Simulation summary

With MS2, we obtain for MgLaYO4 [I4mm, No. 107] (at 2 GPa) an effective mass of electrons of 0.53 m_e.

With GGA-PBEsol, we obtain for ferroelectric LiTaO3 [R3c, No. 161] (+1% uniaxial strain along [11-20], other dimensions held) an effective mass of electrons of 0.92 m_e.

Calculations on InGaAlN3 [P3m1, No. 156] with GGA-PBEsol yield an effective mass of electrons of 0.13 m_e.

Calculations on Si6Ge5Sn [Cm, No. 8] with GGA-PBE (remark: doubtful: the gap is so narrow that the bands may be inverted) yield an effective mass of electrons of 0.07 m_e.

Calculations on BN [P63/mmc, No. 194] (+3.6% biaxial strain in the (0001) plane, other dimensions held) with rVV10 yield an effective mass of electrons of 0.54 m_e.

Calculations on ordered Ge0.25Si0.75O2 [P-4m2, No. 115] (at 9 GPa) with rev-vdW-DF2 yield an effective mass of electrons of 1.48 m_e.

Calculations on ordered Hg0.25Zn0.75S [P3m1, No. 156] with GGA-PBE yield an effective mass of electrons of 0.12 m_e.

With GGA-PBE, we obtain for a sheet of AgP2BiSe6 (+3% biaxial strain in its plane) an effective mass of electrons of 0.23 m_e.

Calculations on BiIn2GaO6 [R3] with GGA-PBE yield an effective mass of electrons of 0.58 m_e.

With GGA-PBE, we obtain for Si2GeO6 [C222] (-2.4% biaxial strain in the (001) plane) an effective mass of electrons of 0.54 m_e.

With r²SCAN, we obtain for CaAl2TiO6 [P4/mmm, No. 123] an effective mass of electrons of 0.96 m_e.

With mBJ, we obtain for Zn2PbGeO6 [R3, No. 146] an effective mass of electrons of 0.30 m_e.

With r2SCAN+D3(BJ), we obtain for SiS2-type BeCl2 (+3.6% biaxial strain in the (001) plane, other dimensions held) an effective mass of electrons of 0.54 m_e.

With r²SCAN, we obtain for ordered WS0.25Se1.75 [P3m1, No. 156] an effective mass of electrons of 0.50 m_e.

Calculations on Ba2PbGeF12 [C2/m, No. 12] (-4.5% uniaxial strain along [010], other dimensions held) with GGA-PBEsol yield an effective mass of electrons of 1.20 m_e.

With LDA, we obtain for a sheet of Bi3SbSe6 an effective mass of electrons of 0.10 m_e.